Relaxed structures from a DFT study of the reaction Ru(C6H6)(tmm)* → Ru(tmm)* + C6H6* on Ru(0001) precovered with 10.1 H per nm²

They can include metastable forms and reference structures, such as a clean host or a free molecule. Learned potentials proposed many of the starting structures, and made any amorphous part.

A slab (H16Ru100), relaxed in rev-vdW-DF2 with the first 50 atoms held:
116
Lattice="13.5531 0 0 -6.7765 11.7373 0 0 0 25" pbc="T T F"
Ru 0 1.565 6
Ru 2.711 1.565 6
Ru 5.421 1.565 6
Ru 8.132 1.565 6
Ru 10.842 1.565 6
Ru -1.355 3.912 6
Ru 1.355 3.912 6
Ru 4.066 3.912 6
Ru 6.777 3.912 6
Ru 9.487 3.912 6
Ru -2.711 6.26 6
Ru 0 6.26 6
Ru 2.711 6.26 6
Ru 5.421 6.26 6
Ru 8.132 6.26 6
Ru -4.066 8.607 6
Ru -1.355 8.607 6
Ru 1.355 8.607 6
Ru 4.066 8.607 6
Ru 6.776 8.607 6
Ru -5.421 10.955 6
Ru -2.711 10.955 6
Ru 0 10.955 6
Ru 2.711 10.955 6
Ru 5.421 10.955 6
Ru 1.355 0.782 8.138
Ru 4.066 0.782 8.138
Ru 6.777 0.782 8.138
Ru 9.487 0.782 8.138
Ru 12.198 0.782 8.138
Ru 0 3.13 8.138
Ru 2.711 3.13 8.138
Ru 5.421 3.13 8.138
Ru 8.132 3.13 8.138
Ru 10.843 3.13 8.138
Ru -1.355 5.477 8.138
Ru 1.355 5.477 8.138
Ru 4.066 5.477 8.138
Ru 6.777 5.477 8.138
Ru 9.487 5.477 8.138
Ru -2.711 7.825 8.138
Ru 0 7.825 8.138
Ru 2.711 7.825 8.138
Ru 5.421 7.825 8.138
Ru 8.132 7.825 8.138
Ru -4.066 10.172 8.138
Ru -1.355 10.172 8.138
Ru 1.355 10.172 8.138
Ru 4.066 10.172 8.138
Ru 6.777 10.172 8.138
Ru 6.777 8.613 10.25
Ru 0.002 1.559 10.26
Ru 2.709 1.564 10.257
Ru 5.421 1.565 10.272
Ru 8.135 1.562 10.268
Ru 10.846 1.564 10.257
Ru -1.351 3.911 10.262
Ru 1.352 3.914 10.262
Ru 4.064 3.913 10.261
Ru 6.778 3.911 10.267
Ru 9.491 3.912 10.267
Ru -2.711 6.259 10.266
Ru 0.002 6.26 10.262
Ru 2.716 6.258 10.27
Ru 5.418 6.263 10.256
Ru 8.13 6.26 10.27
Ru -4.069 8.609 10.271
Ru -1.354 8.606 10.264
Ru 1.359 8.605 10.265
Ru 4.07 8.607 10.271
Ru -5.428 10.958 10.262
Ru -2.712 10.953 10.264
Ru 0.003 10.956 10.267
Ru 2.716 10.95 10.261
Ru 5.428 10.956 10.262
Ru 1.351 0.779 12.322
Ru 12.205 0.779 12.323
Ru 0.002 3.089 12.344
Ru 6.753 5.485 12.342
Ru 5.456 7.823 12.34
Ru 8.102 7.839 12.342
Ru -4.1 10.192 12.343
Ru 4.102 10.19 12.345
Ru 6.777 10.169 12.321
Ru 4.035 0.777 12.363
Ru 6.775 0.786 12.392
Ru 9.525 0.779 12.363
Ru 2.709 3.115 12.359
Ru 8.115 3.138 12.393
Ru 10.864 3.101 12.363
Ru 5.423 3.151 12.365
Ru -1.357 5.454 12.392
Ru 1.356 5.458 12.393
Ru 4.112 5.468 12.368
Ru 9.464 5.489 12.394
Ru -2.73 7.839 12.395
Ru 0.001 7.823 12.387
Ru 2.733 7.833 12.397
Ru -1.374 10.185 12.391
Ru 1.376 10.184 12.392
H 4.015 2.341 13.424
H 9.531 2.325 13.421
H 6.773 2.365 13.437
H -2.699 4.681 13.415
H 0 4.664 13.422
H 2.71 4.676 13.41
H 8.111 4.71 13.431
H -1.361 7.038 13.414
H 1.361 7.038 13.418
H 4.109 7.049 13.419
H 9.462 7.064 13.427
H -2.739 9.406 13.424
H 0 9.392 13.412
H 2.738 9.404 13.424
H -1.382 11.731 13.427
H 1.381 11.73 13.423
